Calculated properties

Formula & System & Theory & Remark & Result \\
\hline
amorphous InGaZnO4 with 6.9 OH per nm² & surface O atom (bonded to Ga, and to Mo of the adsorbate; 1.3 Å below the adsorbate-free surface's top heavy atom; one of 2 alike) beside the adsorbed product of the step O-H* + O-MoF5* → (O)2MoF4* + HF (earlier: MoF6 binds at O-H and loses F as HF), coverage 0.86 per nm² & PBEsol ΔSCF on r2SCAN+rVV10 geometries & its lab check passed, but had no case like this; one small patch, and a learned potential made the glass; the surface is metastable, as it has a lower form; the product may have lower forms; less sure, as electrons probably drifted into a level that the hole pulls down & O 1s core-level binding energy (CLBE, from the surface's pre-adsorption vacuum level, aligned to one measured peak) 536.31 eV; XPS chemical shift of O 1s from the substrate component 1.66 eV \\
bare (001) surface of C54-TiSi$_{2}$ & O atom (in C3CoO3; bonded to C, and to Ti of the surface; O-C 1.18 Å, O-surface Ti 2.43 Å) of reacted Co(CO)3(NO) (split into C3CoO3 (on Si and Ti), N (on Si and Ti) and O (on Si and Ti)), surface coverage 0.64 nm⁻² & RPBE ΔSCF on r2SCAN+rVV10 geometries & its lab check passed, but had no case like this; the thin slab distorts; the surface is metastable, as it has a lower form; other products may be lower & O 1s core-level binding energy (CLBE, Fermi-level reference, aligned to one measured peak) 532.65 eV \\
W(110)/a-HfO$_{2}$/W(110) stack with 6.2 extra O atoms per nm² & O atom (bonded to 1 Al at 1.82 Å, 1 Hf at 2.05 Å and 1 W at 2.12 Å; bonded to the added Al; 1.3 Å outside the electrode's outer plane) at Al on W's site (in the electrode's outer plane) in a stack & PBEsol ΔSCF on r2SCAN geometries & atoms' shifts narrowly missed their lab check; one small model of the interface; the stack has a lower, rebuilt form; the oxide's binding energies are probably too high & O 1s XPS peak position in binding energy (E$_{F}$ = 0, calibrated to one measured peak) 530.71 eV \\
hydroxylated hexagonal La2O3(0001), with 10.0 OH per nm² & surface O atom (bonded to O and 3 La; 2.7 Å below the adsorbate-free surface's top heavy atom) beside reacted XeF2 (split into Xe (with no bond to the surface) and 2 × F (on La)), coverage 0.83 per nm² & PBEsol ΔSCF on r2SCAN+rVV10 geometries & its lab check passed, but had no case like this; one of several forms of this termination; the surface is metastable, as it has a lower form; other products may be lower; a little less sure, as it converged slowly & O 1s core-level binding energy (CLBE, from the surface's pre-adsorption vacuum level, aligned to one measured peak) 535.18 eV \\
AlN(0001) with a 3:4 ratio of adsorbed F to top-layer Al & O atom (bonded to C) of intact adsorbed CO, surface coverage 1.00 nm⁻² & r2SCAN ΔSCF on r2SCAN+rVV10 geometries & its lab check passed, but had no case like this; the slab has an unscreened polarization field; the slab's own field lowers the top's lines by roughly 0.55 eV against the substrate's; a bond of the surface opens; less sure, as electrons probably drifted into a level that the hole pulls down & O 1s core-level binding energy (CLBE, from the surface's pre-adsorption vacuum level, aligned to one measured peak) 541.62 eV \\
OH-terminated α-Al$_{2}$O$_{3}$(1$\bar{1}$02) with terminal and bridging OH densities of 4.1 and 4.1 nm⁻², respectively & surface O atom (bonded to 3 Al, and to Hf of the adsorbate; 1.2 Å below the adsorbate-free surface's top heavy atom) beside intact adsorbed HfCl4, surface coverage 0.82 nm⁻² & PBEsol ΔSCF on r2SCAN+rVV10 geometries & its lab check passed, but had no case like this; a bond of the surface opens & O 1s core-level binding energy (CLBE, from the surface's pre-adsorption vacuum level, aligned to one measured peak) 535.64 eV; XPS chemical shift of O 1s from the substrate component -0.23 eV \\
clean MgO(100) surface & surface O atom (bonded to 4 Mg, and to C of the adsorbate; 0.5 Å above the adsorbate-free surface's top heavy atom) beside intact adsorbed hexafluoroacetylacetone (enol), surface coverage 0.71 nm⁻² & PBEsol ΔSCF on r2SCAN+rVV10 geometries & its lab check passed, but had no case like this; at best metastable, as a reacted form is lower; a bond of the surface opens & O 1s core-level binding energy (CLBE, from the surface's pre-adsorption vacuum level, aligned to one measured peak) 536.22 eV; XPS chemical shift of O 1s from the substrate component 2.18 eV \\
TaN(001)/amorphous Al$_{2}$O$_{3}$/TaN(001) & mean line of the regular O atoms 3 to 5.5 Å from the metal in the amorphous Al2O3 in a stack & LAK ΔSCF on r2SCAN geometries & one small model of the interface; the stack has a lower, rebuilt form; the oxide's binding energies are probably too high & O 1s XPS peak position in binding energy (E$_{F}$ = 0, calibrated to one measured peak) 532.81 eV \\
bare monoclinic ZrO2(-111) & surface O atom (bonded to 2 Zr, and to Hf of the adsorbate; 0.1 Å above the adsorbate-free surface's top heavy atom) beside intact adsorbed HfI4, coverage 0.75 per nm² & HSE06 ΔSCF on r2SCAN+rVV10 geometries & its lab check passed, but had no case like this & O 1s core-level binding energy (CLBE, from the surface's pre-adsorption vacuum level, aligned to one measured peak) 535.29 eV; XPS chemical shift of O 1s from the substrate component 0.11 eV \\
o-phase Hf$_{0.5}$Zr$_{0.5}$O$_{2}$ with W(001) top and bottom electrodes and 6.0 added O per nm² & O atom (bonded to 1 Al at 1.84 Å, 2 Zr at 2.12 to 2.29 Å and 1 W at 2.31 Å; bonded to the added Al; 1.4 Å outside the electrode's outer plane that the polarization points towards) at Al on W's site (0.6 Å outside the electrode's outer plane that the polarization points towards) in a stack & r2SCAN ΔSCF & atoms' shifts narrowly missed their lab check; one small model of the interface; the stack has a lower, rebuilt form; the oxide's binding energies are probably too high & O 1s XPS peak position in binding energy (E$_{F}$ = 0, calibrated to one measured peak) 530.66 eV \\
bare θ-TaN(0001), ending in Ta & O atom (in CH3O; bonded to C, and to 3 Ta of the surface) of reacted MeOH (split into CH3O (on Ta) and H (on Ta)), surface coverage 1.12 nm⁻² & r2SCAN ΔSCF on r2SCAN+rVV10 geometries & its lab check passed, but had no case like this; the surface is metastable, as it has a lower form; other products may be lower & O 1s core-level binding energy (CLBE, Fermi-level reference, aligned to one measured peak) 532.62 eV \\
hydroxylated rutile SnO2(110), with 4.7 terminal OH and 4.7 bridging OH per nm² & surface O atom (bonded to H and Sn, and to Zn of the adsorbate; donating an H bond to O; 0.1 Å above the adsorbate-free surface's top heavy atom) beside the adsorbed product of the step O-ZnEt* + H2O → O-Zn(OH)* + C2H6 (earlier: ZnEt2 binds at O-H and loses Et as C2H6), coverage 0.78 per nm² & PBEsol ΔSCF on r2SCAN+rVV10 geometries & its lab check passed, but had no case like this; the product may have lower forms & O 1s core-level binding energy (CLBE, from the surface's pre-adsorption vacuum level, aligned to one measured peak) 537.02 eV; XPS chemical shift of O 1s from the substrate component 1.08 eV \\
hydroxylated monoclinic ($\bar{1}$11) HfO$_{2}$ with surface densities of 2.3 × 10¹⁴ cm⁻² terminal OH, 2.3 × 10¹⁴ cm⁻² bridging OH and 2.3 × 10¹⁴ cm⁻² H$_{2}$O & surface O atom (bonded to 2 H and Hf; donating an H bond to Cl, donating an H bond to O; 0.3 Å below the adsorbate-free surface's top heavy atom) beside reacted Si2Cl6 (split into Cl4Si2 (on O) and 2 × Cl (on Hf)), surface coverage 0.76 nm⁻² & r2SCAN ΔSCF on r2SCAN+rVV10 geometries & its lab check passed, but had no case like this; other products may be lower & O 1s core-level binding energy (CLBE, from the surface's pre-adsorption vacuum level, aligned to one measured peak) 538.62 eV; XPS chemical shift of O 1s from the substrate component 3.89 eV; O 1s core-level shift excluding final-state screening, relative to the same line of the substrate 2.12 eV; O 1s final-state shift vs. the substrate line 1.77 eV \\
hydroxylated α-cristobalite SiO$_{2}$(101) (single silanols, 4.9 OH/nm²) & surface O atom (bonded to Si, and to Si of the adsorbate; 0.3 Å below the adsorbate-free surface's top heavy atom) beside the adsorbed product of the step O-Si(OEt)3* + O3 → O-Si(OEt)2(OCHMe-OOOH)* (earlier: Si(OEt)4 binds at O-H and loses OEt as EtOH), surface coverage 0.61 nm⁻² & PBEsol ΔSCF on r2SCAN+rVV10 geometries & its lab check passed, but had no case like this; the product may have lower forms & O 1s core-level binding energy (CLBE, from the surface's pre-adsorption vacuum level, aligned to one measured peak) 538.20 eV; XPS chemical shift of O 1s from the substrate component 0.26 eV \\
bare W(110) surface & O atom (in C5H7O2; bonded to C, and to 3 W of the surface) of the adsorbed product of the step Cu(acac)2 → Cu(acac)* + acac*, surface coverage 0.88 nm⁻² & r2SCAN ΔSCF on r2SCAN+rVV10 geometries & its lab check passed, but had no case like this; the product may have lower forms & O 1s core-level binding energy (CLBE, Fermi-level reference, aligned to one measured peak) 532.12 eV \\
β-Si3N4(10-10) with 4.5 NH2 and 4.5 NH per nm² & O atom (in CHO2; bonded to C, and to Si of the surface) of the adsorbed product of the step NH2* + HCOOH → O2CH* + NH3, coverage 0.76 per nm² & HSE06 ΔSCF on r2SCAN+rVV10 geometries & its lab check passed, but had no case like this; the product may have lower forms & O 1s core-level binding energy (CLBE, from the surface's pre-adsorption vacuum level, aligned to one measured peak) 537.20 eV \\
Ge(100)-(2×1), with one OH and one H on each dimer, and every OH on the same side of the row & surface O atom (bonded to Ge, and to Zr of the adsorbate; 0.1 Å above the adsorbate-free surface's top heavy atom) beside the adsorbed product of the step O-H* + ZrCl4 → O-ZrCl3* + HCl, coverage 0.78 per nm² & r2SCAN ΔSCF on r2SCAN+rVV10 geometries & its lab check passed, but had no case like this; the product may have lower forms & O 1s core-level binding energy (CLBE, from the surface's pre-adsorption vacuum level, aligned to one measured peak) 535.16 eV \\
bare Cu(111) surface & O atom (bonded to C and Al, and to Cu of the surface; one of 2 alike) of intact adsorbed Al(OMe)3, surface coverage 1.14 nm⁻² & r2SCAN ΔSCF on r2SCAN+rVV10 geometries & its lab check passed, but had no case like this & O 1s core-level binding energy (CLBE, Fermi-level reference, aligned to one measured peak) 531.11 eV \\
OH/H-terminated Si$_{0.5}$Ge$_{0.5}$(100) (OH on Si and H on Ge of each dimer, alternating sides along the row) & O atom (in O3Ru; bonded to Ru) of reacted RuO4 (split into O2Ru (on Ge and Si), O (on Si) and O (on Ge and Si)), surface coverage 0.82 nm⁻² & PBEsol ΔSCF on r2SCAN+rVV10 geometries & its lab check passed, but had no case like this; one random arrangement of the alloy; other products may be lower; less sure, as electrons probably drifted into a level that the hole pulls down & O 1s core-level binding energy (CLBE, from the surface's pre-adsorption vacuum level, aligned to one measured peak) 534.87 eV \\
Si(100)-(2×1):H,OH with one of each on every dimer and all OH along the same edge of the row & surface O atom (bonded to H and Si, and to Nb of the adsorbate; donating an H bond to O; 0.1 Å below the adsorbate-free surface's top heavy atom) beside intact adsorbed NbCl5, surface coverage 0.85 nm⁻² & r2SCAN ΔSCF on r2SCAN+rVV10 geometries & its lab check passed, but had no case like this; the surface is metastable, as it has a lower form & O 1s core-level binding energy (CLBE, from the surface's pre-adsorption vacuum level, aligned to one measured peak) 537.11 eV \\
bare (110)-oriented surface of rutile-structured TiO$_{2}$ & surface O atom (bonded to 2 Ti, and to In of the adsorbate; level with the adsorbate-free surface's top heavy atom; one of 2 alike) beside the adsorbed product of the step InMe3 → InMe2* + Me*, surface coverage 0.87 nm⁻² & PBEsol ΔSCF on r2SCAN+rVV10 geometries & its lab check passed, but had no case like this; the product may have lower forms & O 1s core-level binding energy (CLBE, from the surface's pre-adsorption vacuum level, aligned to one measured peak) 535.76 eV; XPS chemical shift of O 1s from the substrate component -0.35 eV \\
bare GaN(10-10) & O atom (bonded to C; O-C 1.14 Å; one of 2 alike) of intact adsorbed W(CO)6, coverage 1.01 per nm² & PBEsol ΔSCF on r2SCAN+rVV10 geometries & its lab check passed, but had no case like this; at best metastable, as a reacted form is lower; less sure, as electrons probably drifted into a level that the hole pulls down & O 1s core-level binding energy (CLBE, from the surface's pre-adsorption vacuum level, aligned to one measured peak) 539.15 eV \\
amorphous SiO2 between W(110) electrodes with 1.8 more O per nm² & O atom (bonded to 2 Si at 1.63 Å and 1 La at 2.71 Å; bonded to the added La; 4.5 Å into the amorphous SiO2 from the electrode's outer plane) at La on Si's site (3.0 Å into the amorphous SiO2 from the electrode's outer plane) in a stack & PBEsol ΔSCF on r2SCAN geometries & atoms' shifts narrowly missed their lab check; one small model of the interface; the stack has a lower, rebuilt form; includes a wider rearrangement of the stack; atoms move off their sites; the oxide's binding energies are probably too high & O 1s XPS peak position in binding energy (E$_{F}$ = 0, calibrated to one measured peak) 533.49 eV \\
non-crystalline Si$_{2}$N$_{2}$O with 1.7 NH$_{2}$, 3.4 OH and 3.4 NH terminations per nm² & O atom (in CO; bonded to C; accepting an H bond from N) of reacted CO (turned into CH2NO (with NH2 from the slab, on Si)), surface coverage 0.85 nm⁻² & HSE06 ΔSCF on r2SCAN+rVV10 geometries & its lab check passed, but had no case like this; one small patch, and a learned potential made the glass; the surface is metastable, as it has a lower form; other products may be lower & O 1s core-level binding energy (CLBE, from the surface's pre-adsorption vacuum level, aligned to one measured peak) 536.19 eV; XPS chemical shift of O 1s from the substrate component -0.13 eV \\